First-principles data

PBEsol on rescaled r2SCAN geometries gives a free-standing 0.94 nm thick (110) film of Rh (Fm-3m) (7 atomic layers, 300 K, current along [1-10]) (remark: not checked against measurements; functionals differ widely on its moments) a ballistic conductance per width (Fermi level shifted by -0.2 eV) of 21.3 G₀/nm, a ballistic conductance per width (Fermi level shifted by -0.1 eV) of 22.9 G₀/nm, a ballistic conductance per width (Fermi level shifted by +0.1 eV) of 21.9 G₀/nm and a ballistic conductance per width (Fermi level shifted by +0.2 eV) of 21.0 G₀/nm.
PBEsol ΔSCF on r2SCAN+rVV10 geometries predicts that a surface Ta atom (bonded to 5 N, and to C of the adsorbate; 0.7 Å below the adsorbate-free surface's top heavy atom) beside reacted SiMe3(NHSiMe3) (split into C3H10NSi (on Ta) and C3H9Si (on Ta)) on clean c-TaN(100) with a distorted structure (adsorption density 0.65 nm⁻²) (remark: its lab check passed, but had no case like this; the thin slab distorts; the surface is metastable, as it has a lower form; the slab is probably too thin, so it may be 0.4 eV off; its calibration, in a metal, may not carry over; other products may be lower) has a core-level Ta 4f7/2 binding energy (from the Fermi level, calibrated to one measured line) of 23.77 eV.
ωB97M-V//ωB97X-D3(BJ) predicts that gas-phase fragmentation of the ZrFCl2⁻ anion to ZrFCl⁻ and atomic chlorine (remark: not checked against measurements; a ground state's spin is unsure) has a dissociation energy at 0 K of 5.31 eV.
DD-r2SCAN predicts that Fe at an interstitial site in 4H-SiC (P6_3mc) (net spin moment: 3 μB for charge +1, 2 μB for charge 0, metastable defect configuration for charge 0) has a transition level above valence band (+1/0) of 2.30 eV and a transition level below conduction band (+1/0) of 1.20 eV.
ωB97M-V without VV10//ωB97X-D3(BJ) gives gaseous CHClBr2 (name: dibromochloromethane) a dipole moment of 0.91 D and a mean static electronic polarizability of 10.6 Å³.
optB88-vdW//r2SCAN+rVV10 gives the reaction Si-H* + aniline → Si-NHPh* + H2 on SiO2(101) (α-cristobalite, 4.9 Si-H/nm²) (1.63 nm² of surface per supercell) (remark: r2SCAN+rVV10 missed its lab check on barriers) an activation barrier (from the adsorbed state) of 1.95 eV and a transition-state energy (relative to the separated reactants) of 1.37 eV.
r2SCAN predicts that an O atom (bonded to 1 In and 2 Ga; 2.69 Å from the defect) at an O vacancy holding one H (charge +1; as H on metal; the missing O was bonded to 1 In and 2 Ga; nearest metals Ga at 1.7 Å, Ga at 1.9 Å, In at 2.2 Å, Ga at 3.4 Å and In at 3.4 Å) in amorphous In-Ga-Zn oxide (In:Ga:Zn = 1:4:1) (remark: such values missed their lab check; a learned potential made the glass) has a quadrupole coupling C_Q of ¹⁷O of 4.82 MHz and a field-gradient asymmetry η of 0.58.
r2SCAN+rVV10 on r2SCAN geometries gives brittle cleavage parallel to the (100) crystallographic plane of PtAl2 (Fm-3m) (fluorite structure, cleaved between atomic planes 1.47 Å apart, one face Pt-terminated and the other Al-terminated) (remark: not checked against measurements) a relaxed work of separation (both faces together, in the 1×1 cell) of 4.12 J/m², a rigid work of separation (both faces together, unrelaxed) of 4.32 J/m² and a peak traction (in rigid separation, estimated at r2SCAN's peak opening) of 23.8 GPa.
r2SCAN predicts that wz-AlN with a cation-site In concentration of 16.7% ((0001) thin film under +3% biaxial strain, one quasirandom Al40In8N48 supercell, monodomain state) (remark: the same calculation in r2SCAN+rVV10 missed its lab check) has a piezoelectric constant d33,f of a clamped film (along its normal) of 6.65 pm/V.
r2SCAN+rVV10 predicts that one Kr atom in amorphous Si46N32C26H28 (SiCN:H, [H] = 21 at.%) (saddle point at one cell's bottleneck, ring of 8 Si + 4 C + 4 N, center 1.57 Å from the closest atom of the pristine glass, closest contact d(Kr–H) = 2.20 Å) (remark: the glass is a bond-switching model) has a harmonic wavenumber of the guest with the glass held still (highest mode) of 210 cm-1 and a harmonic wavenumber of the guest with the glass held still (2nd highest mode) of 110 cm-1.
optB88-vdW//rev-vdW-DF2 predicts that an adlayer of (CH3)3CN on Si-terminated Mo3Si(110) (2.03 nm² cell) (remark: not checked against measurements; a forced packing, past saturation; lies above a mixture of thinner and denser layers in rev-vdW-DF2) has a mean formation energy per adsorbate (4.4 per nm², against CH4(g), NH3(g) and H2(g)) of 2.86 eV.
rev-vdW-DF2 gives Mo in place of one W atom 5.1 Å below the Si-terminated tetragonal WSi2(112) surface (remark: this method missed its lab check on pure metals) a substitution energy (Mo taken from solid Mo, W returned to solid W) of -0.47 eV.
LC-ωPBE-D3(BJ)/SMD//B3LYP-D4 gives the aqueous cleavage of the Si-N bond of Si(OH)3-NH2 (a cluster model of silicon nitride) by acetic acid (explicit solvation by 3 further H2O, 1 mol dm⁻³ etchant, by an associative mechanism) (remark: this method missed its lab check) a Gibbs energy of the reactant complex relative to the separated reactants (25 °C) of 6.3 kJ/mol, a Gibbs energy of the first transition state relative to the separated reactants (Si-O forms, 25 °C) of 16.6 kJ/mol, a Gibbs energy of the intermediate relative to the separated reactants (adduct, 25 °C) of -14.6 kJ/mol, a Gibbs energy of the second transition state relative to the separated reactants (Si-N breaks, 25 °C) of 18.8 kJ/mol and a Gibbs energy of the product complex relative to the separated reactants (25 °C) of -13.2 kJ/mol.
r2SCAN+rVV10 predicts that the reaction Al-O + H2S → Al-SH + H-O of one molecule with one Al-O bond in a-Al2O3 (reactant geometry, molecule beside one Al–O bond (1.77 Å) picked for low saddle-point energy, attacked Al bound to 4 O, leaving O shared by 3 Al, angles of 91° and 138° with this bond) (remark: a learned potential made the glass) has a distance from the attacked Al to the leaving O of 1.80 Å, a distance from the attacked Al to the molecule's S of 2.57 Å, a distance from the molecule's S to the transferred H of 1.34 Å and a distance from the leaving O to the transferred H of 2.18 Å.
r2SCAN gives Ru diffusing by the vacancy mechanism in NbB2 (P6/mmm) (substituting for Nb, as a complex with a vacant Nb site) (remark: this method missed its lab check; the ideal crystal is unstable in this method; an upper bound; a lower path may be missing) an activation energy of diffusion at a fixed vacancy concentration of 4.73 eV.
optB88-vdW//rev-vdW-DF2 gives cyclo[CH(SiH2)CHCHCHCH]* decomposition to adsorbed cyclopentadienyl and SiH2* over Ni-terminated δ-Ni2Si(100) (indexed with b < a < c) (remark: the same calculation in rev-vdW-DF2 missed its lab check; no saddle, as the path falls straight to the products) an energy of the proposed path's top above the adsorbed reactant of 0.59 eV.